Calculated properties

Si2Cl6 adsorbed on Si-terminated tetragonal MoSi2(112) precovered with 3.0 (Cp) per nm², slab area 1.65 × 10⁻¹⁴ cm² per cell by rev-vdW-DF2 (remark: this method missed its lab check on clean surfaces; the search may have missed a lower arrangement of the layer; the clean surface's cell may differ in width) -> change in adsorption energy from the clean surface (positive if weaker) -0.03 eV
Al(CH₃)₂Cl adsorbed on Al/Ni-terminated NiAl(110) precovered with 3.0 (EtCp) per nm², slab area 1.64 × 10⁻¹⁴ cm² per cell by optB88-vdW//rev-vdW-DF2 (remark: the same calculation in rev-vdW-DF2 missed its lab check on clean surfaces; it may split as it lands; the clean surface's cell may differ in width; it binds differently on the clean surface) -> change in adsorption energy from the clean surface (positive if weaker) 0.16 eV
CH₃ on EtCp-precovered Mo(110) (2.3 EtCp/nm²), slab area 1.75 × 10⁻¹⁴ cm² per cell by rev-vdW-DF2 (remark: this method missed its lab check on clean surfaces; the clean surface's cell may differ in width) -> change in adsorption energy from the clean surface (positive if weaker) 0.17 eV
N₂ on Ru(0001) in the presence of preadsorbed acac (2.5 ligands/nm²), 1.59 nm² cell, acac: acetylacetonate by optB88-vdW//rev-vdW-DF2 (remark: the same calculation in rev-vdW-DF2 missed its lab check on clean surfaces; the clean surface's cell may differ in width) -> change in adsorption energy from the clean surface (positive if weaker) 0.01 eV
SiH4 adsorbed on Si-terminated CoSi2(111) precovered with 2.7 Me-amd per nm², 1.49 nm² cell, Me-amd: N,N'-dimethylacetamidinate by rev-vdW-DF2 (remark: this method missed its lab check on clean surfaces; the layer rearranges into a lower form than its reference; the layer has a lower arrangement that the search missed; the clean surface's cell may differ in width) -> change in adsorption energy from the clean surface (positive if weaker) -0.21 eV
SiH₂I₂* on Ni–Si-terminated NiSi(111) with 1.9 preadsorbed Cp groups per nm², slab area 1.54 × 10⁻¹⁴ cm² per cell by r2SCAN+rVV10//rev-vdW-DF2 (remark: the same calculation in rev-vdW-DF2 missed its lab check on clean surfaces; an adsorbed state may be short-lived; the clean surface's cell may differ in width; it binds differently on the clean surface) -> change in adsorption energy from the clean surface (positive if weaker) 0.10 eV
Al(CH₃)₂Cl on Al/Sc-terminated Al₃Sc(111) with preadsorbed acac (2.5 nm⁻²), 2.03 nm² cell, acac: acetylacetonate by RPBE//rev-vdW-DF2 (remark: the same calculation in rev-vdW-DF2 missed its lab check on clean surfaces; an adsorbed state may be short-lived; the clean surface's cell may differ in width; it binds differently on the clean surface) -> change in adsorption energy from the clean surface (positive if weaker) -0.22 eV
Ti(CH₃)Cl₃ adsorbed on a silicon-terminated C54 TiSi₂(111) surface already carrying 3.7 N(CH₃)₂ per square nanometer, slab area 1.36 × 10⁻¹⁴ cm² per cell by optB88-vdW//rev-vdW-DF2 (remark: the same calculation in rev-vdW-DF2 missed its lab check on clean surfaces; an adsorbed state may be short-lived; it binds differently on the clean surface) -> change in adsorption energy from the clean surface (positive if weaker) 0.41 eV
SiH₃SiHSiH₃ on PF₃-covered, Si-terminated Mo₃Si(110) (PF₃ coverage 3.7 nm⁻²), slab area 1.35 × 10⁻¹⁴ cm² per cell by rev-vdW-DF2 (remark: this method missed its lab check on clean surfaces; the layer rearranges into a higher form than its reference, and a lower one may exist; an adsorbate has partly split) -> change in adsorption energy from the clean surface (positive if weaker) 0.91 eV
SiH₃CH₃ on CoSi(100) with mixed Co/Si termination and a Me-amd precoverage of 3.2 per nm², 1.56 nm² cell, Me-amd: N,N'-dimethylacetamidinate by rev-vdW-DF2 (remark: this method missed its lab check on clean surfaces; it may split as it lands; the layer has a lower arrangement that the search missed; the clean surface's cell may differ in width) -> change in adsorption energy from the clean surface (positive if weaker) 0.66 eV
CH₃CH₂OH on Rh(111) with 1.9 preadsorbed MeCp ligands per nm², slab area 1.57 × 10⁻¹⁴ cm² per cell by rev-vdW-DF2 (remark: this method missed its lab check on clean surfaces; the clean surface's cell may differ in width; it binds differently on the clean surface) -> change in adsorption energy from the clean surface (positive if weaker) 0.12 eV
AlH3(N(CH3)3) adsorbed on Al-terminated θ-CuAl2(001) precovered with 0.5 iPr-amd per nm², 1.83 nm² cell, iPr-amd: N,N'-diisopropylacetamidinate by r2SCAN+rVV10//rev-vdW-DF2 (remark: the same calculation in rev-vdW-DF2 missed its lab check on clean surfaces; the clean surface's cell may differ in width) -> change in adsorption energy from the clean surface (positive if weaker) 0.14 eV
Al(C2H5)3 adsorbed on Al-terminated γ-TiAl(110) precovered with 3.7 N(CH3)2 per nm², slab area 1.37 × 10⁻¹⁴ cm² per cell by optB88-vdW//rev-vdW-DF2 (remark: the same calculation in rev-vdW-DF2 missed its lab check on clean surfaces; it may split as it lands; an adsorbed state may be short-lived; it binds differently on the clean surface) -> change in adsorption energy from the clean surface (positive if weaker) 0.27 eV
Si₂H₆/TaSi₂(101̄2) (Si-terminated, Si precoverage 11.8 nm⁻²), slab area 1.53 × 10⁻¹⁴ cm² per cell by RPBE//rev-vdW-DF2 (remark: the same calculation in rev-vdW-DF2 missed its lab check on clean surfaces; an adsorbate has partly split; it may split as it lands; it binds differently on the clean surface) -> change in adsorption energy from the clean surface (positive if weaker) 0.73 eV
SiHCl2 adsorbed on Si-terminated IrSi(011) (axes b < a < c) precovered with 2.5 CH2CHCH2 per nm², slab area 1.57 × 10⁻¹⁴ cm² per cell by r2SCAN+rVV10//rev-vdW-DF2 (remark: the same calculation in rev-vdW-DF2 missed its lab check on clean surfaces; an adsorbed state may be short-lived) -> change in adsorption energy from the clean surface (positive if weaker) 0.54 eV
adsorbed CH₃C(C)NC on CoAl(110) (mixed Al/Co termination, Al precoverage 14.3 nm⁻²), slab area 0.91 × 10⁻¹⁴ cm² per cell by RPBE//rev-vdW-DF2 (remark: the same calculation in rev-vdW-DF2 missed its lab check on clean surfaces; the program warned about an electronic state) -> change in adsorption energy from the clean surface (positive if weaker) 0.82 eV
SiH₃SiH₂ adsorbed at 2.9 PF₃ nm⁻² precoverage on the Ni-terminated δ-Ni₂Si(100) surface (axes b<a<c), slab area 1.05 × 10⁻¹⁴ cm² per cell by optB88-vdW//rev-vdW-DF2 (remark: the same calculation in rev-vdW-DF2 missed its lab check on clean surfaces; the layer rearranges into a higher form than its reference, and a lower one may exist; a bond is so stretched that an adsorbate may be little more than its pieces) -> change in adsorption energy from the clean surface (positive if weaker) 0.18 eV
Al(CH₃)₃ on Al-terminated RuAl(100) with 14.9 F atoms per nm² preadsorbed, slab area 1.07 × 10⁻¹⁴ cm² per cell by rev-vdW-DF2 (remark: this method missed its lab check on clean surfaces; the surface itself rearranges; it binds differently on the clean surface) -> change in adsorption energy from the clean surface (positive if weaker) 0.71 eV
RhF₆* on Al/Rh-terminated RhAl(110) with Rh* preadsorbed at 15.8 nm⁻², slab area 1.01 × 10⁻¹⁴ cm² per cell by RPBE//rev-vdW-DF2 (remark: the same calculation in rev-vdW-DF2 missed its lab check on clean surfaces; the surface itself rearranges; the program warned about an electronic state; an adsorbed state may be short-lived; it may split as it lands; the clean surface was searched harder than the layer) -> change in adsorption energy from the clean surface (positive if weaker) 1.16 eV
WO₂Cl₂ adsorbed on the O-precovered (12.9 nm⁻²), Si-terminated (112) surface of tetragonal WSi₂, slab area 1.24 × 10⁻¹⁴ cm² per cell by optB88-vdW//rev-vdW-DF2 (remark: the same calculation in rev-vdW-DF2 missed its lab check on clean surfaces; the surface itself rearranges; an adsorbed state may be short-lived; it may split as it lands; may include a further rebuilding of the surface; it binds differently on the clean surface) -> change in adsorption energy from the clean surface (positive if weaker) 1.72 eV
HCOO* on Ir(111) with C5H5 preadsorbed at 1.9 nm⁻², slab area 1.61 × 10⁻¹⁴ cm² per cell by optB88-vdW//rev-vdW-DF2 (remark: the same calculation in rev-vdW-DF2 missed its lab check on clean surfaces; the layer has a lower arrangement that the search missed; the clean surface's cell may differ in width) -> change in adsorption energy from the clean surface (positive if weaker) 0.02 eV